the reaction COBr(g) + e⁻ → CBr⁺(g) + O(g) + 2e⁻ was studied in ωB97M-V//ωB97X-D3(BJ) (remark: not checked against measurements), where its thermodynamic threshold energy at 0 K equals 16.34 eV.
C on N's site next to a vacancy of N in Si2N2O (Cmc21) (charge -1, spin 1/2, about C1 symmetry, nucleus: N with 3 Si at 1.69 to 1.74 Å, 1.72 Å from the atom with the most spin) was studied in DFT-HSE06, where its ¹⁴N principal hyperfine coupling constant (smallest in magnitude) equals 14.2 MHz, its principal component of A(¹⁴N) with the second-largest magnitude equals 14.5 MHz, its ¹⁴N hyperfine A-tensor eigenvalue with the largest absolute value equals 19.4 MHz and its core contribution to A_iso(¹⁴N) equals -1.17 MHz.
an isolated pair of neutral Be and Mn atoms (lowest electronic state found, relative to the separate atoms) was studied in scalar-relativistic CCSD(T) (remark: not checked against measurements), where its pair potential V(r) at r = 0.35 Å equals 617.8 eV, its pair potential V(r) at r = 0.4 Å equals 439.3 eV, its pair potential V(r) at r = 0.45 Å equals 323.4 eV, its pair potential V(r) at r = 0.5 Å equals 244.0 eV, its pair potential V(r) at r = 0.6 Å equals 142.7 eV and its pair potential V(r) at r = 0.7 Å equals 83.36 eV.
the reaction iPr-amd* → CH3CH(CH3)NC(CH3)NC(CH3)CH3* + H* on Ni-terminated δ-Ni2Si(100) (axes b < a < c) (iPr-amd: N,N'-diisopropylacetamidinate) was studied in harmonic transition-state theory on optB88-vdW//rev-vdW-DF2 (remark: the same calculation in rev-vdW-DF2 missed its lab check on barriers), where its log10 k_fwd (s⁻¹) at 200 °C equals 3.0, its log10 k_fwd (s⁻¹) at 300 °C equals 4.8, its log10 k_fwd (s⁻¹) at 400 °C equals 6.1 and its log10 of the reverse reaction rate per site in s⁻¹ at unit coverages and 300 °C equals 6.0.